First-principles data

Crystal	Space group	Theory	Formation energy [eV/atom]
Rh4Ni2In2BC	I4/mmm, No. 139	PET-OMat-S (machine-learned potential)	-0.24